When Ce₂Co₃Ga (space group R3̄m) is calculated with DFT (PBE), the bulk elastic modulus is 121 GPa. We ran r2SCAN meta-GGA on Mo3Zn (space group Pm-3n) and found that its bulk elastic modulus is 237 GPa. When Fe₂HfSi₂ (space group I4/mmm) (non-spin-polarized) is calculated with r2SCAN meta-GGA, the bulk elastic modulus is 205 GPa. When AgTi₄ (space group I4/mmm) (non-spin-polarized) is calculated with r2SCAN meta-GGA, the bulk elastic modulus is 112 GPa. When HgNaO₄V (space group Cmcm) is calculated with r2SCAN meta-GGA, the bulk elastic modulus is 59 GPa. When GaH₂InSr (space group P3m1) is calculated with r2SCAN meta-GGA, the bulk elastic modulus is 43 GPa. We ran r2SCAN meta-GGA on Al₄EuNi (space group Cmcm) and found that its bulk elastic modulus is 83 GPa. We ran r²SCAN+rVV10 on RuSe₃Th (space group Pnma) and found that its bulk elastic modulus is 100 GPa.